First-principles data

Q: What does r²SCAN give for hexagonal Hf<sub>4</sub>C<sub>2</sub>AsTe (space group P-6m2, No. 187)?
A: The plasma frequency is 3.63 eV, the rms Fermi velocity is 5.28 ×10⁵ m/s, the resistivity times mean free path is 20.9 ×10⁻¹⁶ Ω m², the lowest plasma frequency is 2.07 eV, the highest plasma frequency is 4.20 eV and the resistivity times mean free path along best axis is 16.2 ×10⁻¹⁶ Ω m².

Q: What does r²SCAN give for tetragonal YNbSi (space group P4/nmm, No. 129)?
A: The plasma frequency is 3.59 eV, the rms Fermi velocity is 5.41 ×10⁵ m/s, the resistivity times mean free path is 22.4 ×10⁻¹⁶ Ω m², the lowest plasma frequency is 2.32 eV, the highest plasma frequency is 4.08 eV and the resistivity times mean free path along best axis is 17.9 ×10⁻¹⁶ Ω m².